Simulation summary

Ru1 Si1 (space group Pm-3m, #221), Br interstitial migration, migrating bromine ejects and replaces a lattice silicon atom, exposed to HBr and H2 at 1 bar each, for a hypothetical dilute solution that forms no compound | r2SCAN+rVV10 + harmonic transition-state theory on rescaled r2SCAN geometries and vibrations (remark: not checked against measurements; the small cell strains the interstitial, raising its energy; the small cell strains the saddle, raising its energy; one saddle of the network is mostly a move of host atoms, with an assumed prefactor; the barrier differs much at the rougher settings that chose the path) | log10 permeability in atoms/(m·s) at 100 °C: -152.7 | log10 permeability in atoms/(m·s) at 400 °C: -77.0 | log10 permeability in atoms/(m·s) at 800 °C: -41.8
TiSi (space group Pnma), He migration by the interstitial mechanism, in the fastest direction, along [010], under 1 bar of He, as if the solution stayed dilute and no compound formed | RPBE + harmonic transition-state theory on rescaled r2SCAN geometries and vibrations (remark: not checked against measurements) | log10 permeability in atoms/(m·s) at 100 °C: -42.6 | log10 permeability in atoms/(m·s) at 400 °C: -16.6 | log10 permeability in atoms/(m·s) at 800 °C: -4.6
HfB2 (space group P6/mmm), H migration by the interstitial mechanism, no tunneling, in the fastest direction, within the (001) plane, under 1 bar of H2, as if the solution stayed dilute and no compound formed | r2SCAN + harmonic transition-state theory (remark: not checked against measurements) | log10 permeability in atoms/(m·s) at 100 °C: -13.2 | log10 permeability in atoms/(m·s) at 400 °C: 1.0 | log10 permeability in atoms/(m·s) at 800 °C: 7.5
Si2 V1 (space group P6_222, #180), B interstitial migration, B2H6/H2 atmosphere with 1 bar of each gas, along the fastest direction [001], extrapolated from the dilute regime assuming no compound forms | r2SCAN + harmonic transition-state theory (remark: not checked against measurements; reaching this path from the most stable site may cost more) | log10 permeability in atoms/(m·s) at 100 °C: -22.0 | log10 permeability in atoms/(m·s) at 400 °C: 0.2
Si2 Ti1 (space group Cmcm, #63), Br interstitial migration, parallel to [001], the direction of highest diffusivity, in 1 bar HBr + 1 bar H2, treated as a dilute solid solution with no compound phases, at equilibrium Br replaces one Si and pushes it off its site | PBEsol + harmonic transition-state theory on rescaled r2SCAN geometries and vibrations (remark: not checked against measurements; the lowest interstitial has a host atom off its site, which may take a high barrier to reach; the small cell strains the saddle, raising its energy; one hop wasn't confirmed by a DFT saddle, so a barrier may be higher; a lower path may have been missed; reaching this path from the most stable site may cost more) | log10 permeability in atoms/(m·s) at 100 °C: -106.7 | log10 permeability in atoms/(m·s) at 400 °C: -51.5 | log10 permeability in atoms/(m·s) at 800 °C: -25.8
RuO2 (space group P42/mnm), Cl migration by the interstitial mechanism, at rest Cl takes a site of O and pushes that atom out, in the fastest direction, along [001], under 1 bar each of HCl and H2, as if the solution stayed dilute and no compound formed | r2SCAN + harmonic transition-state theory (remark: not checked against measurements; run without spin, though r2SCAN would give the crystal moments; one saddle of the network is mostly a move of host atoms, with an assumed prefactor; an unconverged hop may be higher; reaching this path from the most stable site may cost more) | log10 permeability in atoms/(m·s) at 100 °C: -79.6 | log10 permeability in atoms/(m·s) at 400 °C: -36.6 | log10 permeability in atoms/(m·s) at 800 °C: -16.6
Al3 Ti1 (space group I4/mmm, #139), I interstitial migration, resting configuration: I substituting for Al, displaced Al atom pushed off its site, maximum-diffusivity direction, near-isotropic, P_HI = P_H2 = 1 bar, dilute solution assumed, no compound formed | PBEsol + harmonic transition-state theory on rescaled r2SCAN geometries and vibrations (remark: not checked against measurements; the lowest interstitial has a host atom off its site, which may take a high barrier to reach; a lower, broken-up form of the interstitial isn't counted; the small cell strains the saddle, raising its energy; one saddle of the network is mostly a move of host atoms, with an assumed prefactor; a lower path may have been missed; reaching this path from the most stable site may cost more) | log10 permeability in atoms/(m·s) at 100 °C: -76.4 | log10 permeability in atoms/(m·s) at 400 °C: -34.9 | log10 permeability in atoms/(m·s) at 800 °C: -15.5
Al3 Ru2 (space group I4/mmm, #139), S interstitial migration, parallel to the (001) plane, where diffusion is fastest, p(S2) = 1 bar, dilute limit, compound formation neglected | r2SCAN + harmonic transition-state theory (remark: not checked against measurements) | log10 permeability in atoms/(m·s) at 100 °C: -37.9 | log10 permeability in atoms/(m·s) at 400 °C: -13.5 | log10 permeability in atoms/(m·s) at 800 °C: -2.2
Si2 W1 (space group I4/mmm, #139), C interstitial migration, direction of maximum diffusivity, lying in (001), in 1 bar CH4 + 1 bar H2, extrapolated from the dilute limit ignoring compound formation | r2SCAN+rVV10 + harmonic transition-state theory on rescaled r2SCAN geometries and vibrations (remark: not checked against measurements) | log10 permeability in atoms/(m·s) at 100 °C: -59.2 | log10 permeability in atoms/(m·s) at 400 °C: -20.5 | log10 permeability in atoms/(m·s) at 800 °C: -2.2
C1 V1 (space group Fm-3m, #225), O interstitial migration, O replacing C at rest, the C atom kicked out, gas reference O2 at 1 bar, dilute, no compounds formed | r2SCAN + harmonic transition-state theory (remark: not checked against measurements; run without spin, though r2SCAN would give the crystal moments; a lower path may have been missed) | log10 permeability in atoms/(m·s) at 100 °C: -38.7 | log10 permeability in atoms/(m·s) at 400 °C: -13.4 | log10 permeability in atoms/(m·s) at 800 °C: -1.5
Nb (space group Im-3m, #229), F interstitial migration, in 1 bar HF + 1 bar H2, dilute limit assumed, compound phases excluded | RPBE + harmonic transition-state theory on rescaled r2SCAN geometries and vibrations (remark: not checked against measurements) | log10 permeability in atoms/(m·s) at 100 °C: -5.5 | log10 permeability in atoms/(m·s) at 400 °C: 4.8 | log10 permeability in atoms/(m·s) at 800 °C: 9.7
CoSi (space group P213), S migration by the interstitial mechanism, under 1 bar each of H2S and H2, as if the solution stayed dilute and no compound formed | PBEsol + harmonic transition-state theory on rescaled r2SCAN geometries and vibrations (remark: not checked against measurements; the small cell strains the interstitial, raising its energy; the small cell strains the saddle, raising its energy) | log10 permeability in atoms/(m·s) at 100 °C: -76.7 | log10 permeability in atoms/(m·s) at 400 °C: -34.2 | log10 permeability in atoms/(m·s) at 800 °C: -14.4
Al1 Rh1 (space group Pm-3m, #221), He interstitial migration, at 1 bar He, assuming a dilute solution and no compound formation | PBEsol + harmonic transition-state theory on rescaled r2SCAN geometries and vibrations (remark: not checked against measurements) | log10 permeability in atoms/(m·s) at 100 °C: -61.4 | log10 permeability in atoms/(m·s) at 400 °C: -26.3 | log10 permeability in atoms/(m·s) at 800 °C: -10.1
Fe (space group Im-3m, #229), Cl interstitial migration, ferromagnetic, 1 bar Cl2, assuming a dilute solution and no compound formation | r2SCAN + harmonic transition-state theory on rescaled RPBE geometries and vibrations (remark: not checked against measurements; the small cell strains the interstitial, raising its energy; the small cell strains the saddle, raising its energy; this functional tends to overestimate metals' moments) | log10 permeability in atoms/(m·s) at 100 °C: -39.5 | log10 permeability in atoms/(m·s) at 400 °C: -14.2 | log10 permeability in atoms/(m·s) at 800 °C: -2.3
Ni2Si (space group Pnma), Br migration by the interstitial mechanism, at rest Br takes a site of Si and pushes that atom out, in the fastest direction, along [001], under 1 bar each of HBr and H2, as if the solution stayed dilute and no compound formed | r2SCAN+rVV10 + harmonic transition-state theory on rescaled r2SCAN geometries and vibrations (remark: not checked against measurements; the whole cell distorts with the interstitial, so it may depend much on the cell's size; the small cell strains the interstitial, raising its energy; the small cell strains the saddle, raising its energy; the whole cell distorts at a saddle, so it may depend much on the cell's size; one saddle of the network is mostly a move of host atoms, with an assumed prefactor; an unconverged hop may be higher; a lower path may have been missed) | log10 permeability in atoms/(m·s) at 100 °C: -104.4 | log10 permeability in atoms/(m·s) at 400 °C: -50.4 | log10 permeability in atoms/(m·s) at 800 °C: -25.2
Cu (space group Fm-3m, #225), Br interstitial migration, migrating bromine ejects and replaces a lattice copper atom, exposed to HBr and H2 at 1 bar each, for a hypothetical dilute solution that forms no compound | r2SCAN+rVV10 + harmonic transition-state theory on rescaled r2SCAN geometries and vibrations (remark: not checked against measurements; the small cell strains the interstitial, raising its energy; the small cell strains the saddle, raising its energy; one saddle of the network is mostly a move of host atoms, with an assumed prefactor; one hop wasn't confirmed by a DFT saddle, so a barrier may be higher) | log10 permeability in atoms/(m·s) at 100 °C: -70.2 | log10 permeability in atoms/(m·s) at 400 °C: -31.0 | log10 permeability in atoms/(m·s) at 800 °C: -12.8